With r2SCAN+U, we obtain for RbW2MoO8 (P-3m1) a calculated bandgap of 3.1 eV.

Calculations on C12H10O2 (P-1, no. 2) with HSE06 yield a calculated bandgap of 4.1 eV.

With HSE06, we obtain for Na6PdCl8 (Fm-3m, no. 225) a calculated bandgap of 2.6 eV.

Calculations on C7H8ClNO3S (Cc, no. 9) with HSE06 yield a calculated bandgap of 5.1 eV.

Calculations on LiNpVO6 (P-1, no. 2) with r2SCAN+U yield a calculated bandgap of 2.0 eV.

With r2SCAN+U, we obtain for K3PuO4(OH)2·2H2O (P21/c) a calculated bandgap of 2.5 eV.

Calculations on Cs2PaCl6 (P-3m1, no. 164) with HSE06 yield a calculated bandgap of 3.4 eV.

With HSE06, we obtain for C (P6/mmm) a calculated bandgap of 0.0 eV. In the lab, C (diamond, Fd-3m) shows a band gap of 5.5 eV (300 K).

With GW (G0W0 from r2SCAN), we obtain for LiV3O8 (P21/m) a calculated bandgap of 3.0 eV.

Calculations on Li5MgAu6 (P2/m) with r2SCAN yield a calculated bandgap of 0.0 eV.

With r2SCAN, we obtain for Ca2Pt2ZnSn3 (Cm, no. 8) a calculated bandgap of 0.0 eV.

Calculations on Tl2AgUSe4 (P2/m, no. 10) with HSE06 yield a calculated bandgap of 0.8 eV.

With HSE06, we obtain for Tl2CdSe4 (I-4, no. 82) a calculated bandgap of 0.9 eV. In the lab, Tl2CdSe4 (I-4) shows a band gap of 0.84 eV (thiogallate type).

With HSE06, we obtain for MoP2O7 (C2, no. 5) a calculated bandgap of 1.9 eV.

With HSE06, we obtain for RbPu2F7 (Cmmm, no. 65) a calculated bandgap of 3.7 eV.

Calculations on Rh5BeGa4 (P4/mmm) with r2SCAN yield a calculated bandgap of 0.0 eV.

With HSE06, we obtain for ErCrO4 (I4_1/a, no. 88) (remark: 4f levels left out) a calculated bandgap of 2.2 eV.

With HSE06, we obtain for Y3Ag4AlS8 (C2/m, no. 12) a calculated bandgap of 1.6 eV.

Calculations on La2PtZn4Ga3 (P-4m2, no. 115) with r2SCAN yield a calculated bandgap of 0.0 eV.

Calculations on CaYPdZn (Amm2) with r2SCAN yield a calculated bandgap of 0.0 eV.

Calculations on BaCaMn2Cl8 (P-3, no. 147) with HSE06 yield a calculated bandgap of 5.5 eV.

With r2SCAN+U, we obtain for NaNpW2O8 (I-4, no. 82) a calculated bandgap of 1.7 eV.

Calculations on La2PuTaN5 (Cmc2_1, no. 36) with HSE06 yield a calculated bandgap of 1.2 eV.

With r2SCAN+rVV10, we obtain for LiSrPuBr6 (P-31c, no. 163) a calculated bandgap of 1.1 eV.